Y$_{2}$Ti$_{2}$O$_{5}$S$_{2}$ (I4/mmm)
functional: r²SCAN+rVV10
pressure dependence of the mean index of refraction d⟨n⟩/dP: -0.44 10⁻³ per GPa
max. stress optical coefficient (SOC): 3.52 per TPa
maximum acousto-optical figure of merit n⁶p²/(ρv³) for longitudinal sound waves: 0.32 10⁻¹⁵ s³/kg
maximum Brillouin figure of merit n⁷p²/(ρv): 51.0 10⁻⁹ m² s/kg

RbTl$_{2}$LaSeS$_{2}$ (P2$_{1}$/m)
functional: r²SCAN+rVV10
pressure dependence of the mean index of refraction d⟨n⟩/dP: 82.31 10⁻³ per GPa
maximum acousto-optical figure of merit n⁶p²/(ρv³) for longitudinal sound waves: 650.50 10⁻¹⁵ s³/kg
maximum Brillouin figure of merit n⁷p²/(ρv): 2883.3 10⁻⁹ m² s/kg

Cs$_{2}$TeSe$_{2}$ (Cmc2$_{1}$)
functional: r²SCAN+rVV10
pressure dependence of the mean index of refraction d⟨n⟩/dP: 161.35 10⁻³ per GPa
max. stress optical coefficient (SOC): 176.2 per TPa
maximum acousto-optical figure of merit n⁶p²/(ρv³) for longitudinal sound waves: 951.01 10⁻¹⁵ s³/kg
maximum Brillouin figure of merit n⁷p²/(ρv): 14380.8 10⁻⁹ m² s/kg

Hf(TeO3)2 (P21)
functional: r²SCAN+rVV10
pressure dependence of the mean index of refraction d⟨n⟩/dP: 37.34 10⁻³ per GPa
max. stress optical coefficient (SOC): 26.44 per TPa
maximum acousto-optical figure of merit n⁶p²/(ρv³) for longitudinal sound waves: 96.10 10⁻¹⁵ s³/kg
maximum Brillouin figure of merit n⁷p²/(ρv): 897.9 10⁻⁹ m² s/kg

LaAl$_{2}$N$_{3}$ (Cmc2$_{1}$)
functional: r²SCAN+rVV10
pressure dependence of the mean index of refraction d⟨n⟩/dP: 0.31 10⁻³ per GPa
max. stress optical coefficient (SOC): 6.69 per TPa
maximum acousto-optical figure of merit n⁶p²/(ρv³) for longitudinal sound waves: 1.65 10⁻¹⁵ s³/kg
maximum Brillouin figure of merit n⁷p²/(ρv): 208 10⁻⁹ m² s/kg

Fr4SeCl2 (Cmmm)
functional: r²SCAN+rVV10
pressure dependence of the mean index of refraction d⟨n⟩/dP: 109.19 10⁻³ per GPa
max. stress optical coefficient (SOC): 62.13 per TPa
maximum Brillouin figure of merit n⁷p²/(ρv): 1065 10⁻⁹ m² s/kg

ErCl$_{3}$ (C2/m)
functional: r²SCAN+rVV10
pressure dependence of the mean index of refraction d⟨n⟩/dP: 54.11 10⁻³ per GPa
max. stress optical coefficient (SOC): 15.8 per TPa
maximum acousto-optical figure of merit n⁶p²/(ρv³) for longitudinal sound waves: 85.51 10⁻¹⁵ s³/kg
maximum Brillouin figure of merit n⁷p²/(ρv): 408.6 10⁻⁹ m² s/kg

Lu2BeO4 (Pnma)
functional: r²SCAN
pressure dependence of the mean index of refraction d⟨n⟩/dP: 2.32 10⁻³ per GPa
max. stress optical coefficient (SOC): 4.67 per TPa
maximum acousto-optical figure of merit n⁶p²/(ρv³) for longitudinal sound waves: 1.90 10⁻¹⁵ s³/kg
maximum Brillouin figure of merit n⁷p²/(ρv): 46.8 10⁻⁹ m² s/kg

B-Nb$_{2}$O$_{5}$ (C2/c)
functional: r²SCAN+rVV10
pressure dependence of the mean index of refraction d⟨n⟩/dP: 5.60 10⁻³ per GPa
max. stress optical coefficient (SOC): 14.04 per TPa
maximum acousto-optical figure of merit n⁶p²/(ρv³) for longitudinal sound waves: 9.27 10⁻¹⁵ s³/kg
maximum Brillouin figure of merit n⁷p²/(ρv): 731 10⁻⁹ m² s/kg

NaCu$_{3}$S$_{2}$ (R$\bar{3}$m)
functional: r²SCAN+rVV10
pressure dependence of the mean index of refraction d⟨n⟩/dP: 72.55 10⁻³ per GPa
max. stress optical coefficient (SOC): 31.49 per TPa
maximum acousto-optical figure of merit n⁶p²/(ρv³) for longitudinal sound waves: 164.27 10⁻¹⁵ s³/kg
maximum Brillouin figure of merit n⁷p²/(ρv): 4640 10⁻⁹ m² s/kg

Tl$_{4}$SrPbTi$_{2}$S$_{8}$ (P2)
functional: r²SCAN+rVV10
pressure dependence of the mean index of refraction d⟨n⟩/dP: 45.61 10⁻³ per GPa
maximum acousto-optical figure of merit n⁶p²/(ρv³) for longitudinal sound waves: 127.27 10⁻¹⁵ s³/kg
maximum Brillouin figure of merit n⁷p²/(ρv): 2009 10⁻⁹ m² s/kg

ZrTiO$_{4}$ (Pc)
functional: r²SCAN+rVV10
pressure dependence of the mean index of refraction d⟨n⟩/dP: 0.38 10⁻³ per GPa
max. stress optical coefficient (SOC): 7.78 per TPa
maximum acousto-optical figure of merit n⁶p²/(ρv³) for longitudinal sound waves: 1.09 10⁻¹⁵ s³/kg
maximum Brillouin figure of merit n⁷p²/(ρv): 154 10⁻⁹ m² s/kg

Li$_{3}$TaTe$_{4}$ (P$\bar{4}$3m)
functional: r²SCAN+rVV10
pressure dependence of the mean index of refraction d⟨n⟩/dP: 124.94 10⁻³ per GPa
max. stress optical coefficient (SOC): 16.4 per TPa
maximum acousto-optical figure of merit n⁶p²/(ρv³) for longitudinal sound waves: 287.69 10⁻¹⁵ s³/kg
maximum Brillouin figure of merit n⁷p²/(ρv): 1444.7 10⁻⁹ m² s/kg

Tl$_{6}$Ti$_{2}$O$_{6}$S (C2/m)
functional: r²SCAN
pressure dependence of the mean index of refraction d⟨n⟩/dP: 114.02 10⁻³ per GPa
max. stress optical coefficient (SOC): 73.22 per TPa
maximum acousto-optical figure of merit n⁶p²/(ρv³) for longitudinal sound waves: 587.52 10⁻¹⁵ s³/kg
maximum Brillouin figure of merit n⁷p²/(ρv): 3631.9 10⁻⁹ m² s/kg

Tl$_{2}$Zn$_{3}$S$_{4}$ (Ibam)
functional: r²SCAN+rVV10
pressure dependence of the mean index of refraction d⟨n⟩/dP: 25.10 10⁻³ per GPa
max. stress optical coefficient (SOC): 85.4 per TPa
maximum acousto-optical figure of merit n⁶p²/(ρv³) for longitudinal sound waves: 45.33 10⁻¹⁵ s³/kg
maximum Brillouin figure of merit n⁷p²/(ρv): 1041.5 10⁻⁹ m² s/kg

Nd$_{2}$Hf$_{2}$O$_{7}$ (Fd$\bar{3}$m)
functional: r²SCAN
pressure dependence of the mean index of refraction d⟨n⟩/dP: 0.65 10⁻³ per GPa
max. stress optical coefficient (SOC): 5.17 per TPa
maximum acousto-optical figure of merit n⁶p²/(ρv³) for longitudinal sound waves: 0.63 10⁻¹⁵ s³/kg
maximum Brillouin figure of merit n⁷p²/(ρv): 33.1 10⁻⁹ m² s/kg

scheelite-type YVO$_{4}$ (I4$_{1}$/a)
functional: r²SCAN+rVV10
pressure dependence of the mean index of refraction d⟨n⟩/dP: 3.09 10⁻³ per GPa
max. stress optical coefficient (SOC): 2.90 per TPa
maximum acousto-optical figure of merit n⁶p²/(ρv³) for longitudinal sound waves: 1.14 10⁻¹⁵ s³/kg
maximum Brillouin figure of merit n⁷p²/(ρv): 109 10⁻⁹ m² s/kg

KICl$_{2}$ (Pnma)
functional: r²SCAN+rVV10
pressure dependence of the mean index of refraction d⟨n⟩/dP: 65.95 10⁻³ per GPa
maximum acousto-optical figure of merit n⁶p²/(ρv³) for longitudinal sound waves: 189.81 10⁻¹⁵ s³/kg
maximum Brillouin figure of merit n⁷p²/(ρv): 2729.9 10⁻⁹ m² s/kg

CaLu$_{2}$O$_{4}$ (Pnma)
functional: r²SCAN
pressure dependence of the mean index of refraction d⟨n⟩/dP: 2.94 10⁻³ per GPa
max. stress optical coefficient (SOC): 1.96 per TPa
maximum acousto-optical figure of merit n⁶p²/(ρv³) for longitudinal sound waves: 1.22 10⁻¹⁵ s³/kg
maximum Brillouin figure of merit n⁷p²/(ρv): 40.7 10⁻⁹ m² s/kg

CsNa$_{2}$Ge$_{2}$Cl$_{7}$ (Fmm2)
functional: r²SCAN
pressure dependence of the mean index of refraction d⟨n⟩/dP: 68.24 10⁻³ per GPa
max. stress optical coefficient (SOC): 48.99 per TPa
maximum acousto-optical figure of merit n⁶p²/(ρv³) for longitudinal sound waves: 138.72 10⁻¹⁵ s³/kg
maximum Brillouin figure of merit n⁷p²/(ρv): 2294 10⁻⁹ m² s/kg

KAlTaN$_{3}$ (Cc)
functional: r²SCAN+rVV10
pressure dependence of the mean index of refraction d⟨n⟩/dP: 0.55 10⁻³ per GPa
max. stress optical coefficient (SOC): 9.97 per TPa
maximum acousto-optical figure of merit n⁶p²/(ρv³) for longitudinal sound waves: 1.86 10⁻¹⁵ s³/kg
maximum Brillouin figure of merit n⁷p²/(ρv): 73.0 10⁻⁹ m² s/kg

Bi2O3 (P-421c)
functional: r²SCAN+rVV10
pressure dependence of the mean index of refraction d⟨n⟩/dP: 31.19 10⁻³ per GPa
max. stress optical coefficient (SOC): 9.06 per TPa
maximum acousto-optical figure of merit n⁶p²/(ρv³) for longitudinal sound waves: 38.90 10⁻¹⁵ s³/kg
maximum Brillouin figure of merit n⁷p²/(ρv): 861.2 10⁻⁹ m² s/kg

MgBeH4 (I41/amd)
functional: r²SCAN+rVV10
pressure dependence of the mean index of refraction d⟨n⟩/dP: 3.35 10⁻³ per GPa
max. stress optical coefficient (SOC): 3.59 per TPa
maximum acousto-optical figure of merit n⁶p²/(ρv³) for longitudinal sound waves: 0.96 10⁻¹⁵ s³/kg
maximum Brillouin figure of merit n⁷p²/(ρv): 108 10⁻⁹ m² s/kg

BaPbV$_{2}$O$_{7}$ (Cc)
functional: r²SCAN+rVV10
pressure dependence of the mean index of refraction d⟨n⟩/dP: 13.05 10⁻³ per GPa
maximum acousto-optical figure of merit n⁶p²/(ρv³) for longitudinal sound waves: 22.28 10⁻¹⁵ s³/kg
maximum Brillouin figure of merit n⁷p²/(ρv): 456 10⁻⁹ m² s/kg